DFT results

r²SCAN run on wurtzite ZnO in P6₃mc, zinc-site aluminum next to zinc-site copper, charge +1, Cs symmetry, local vibrational mode: the 4th highest of 7, mostly of atoms other than the defect's Al finished: mode kinetic energy fraction on O at 1.80 Å from the defect's Al = 0.32, kinetic energy distribution (KED) fraction for the more strongly contributing of 2 O atoms located 1.79 Å from the defect Al = 0.27, mode kinetic energy fraction on O at 1.79 Å from the defect Al atom (lower value of 2 such neighbors) = 0.26, mode kinetic energy fraction on O at 1.77 Å from the defect's Al = 0.10, fraction of the mode's kinetic energy localized on the defect's Al atom = 0.02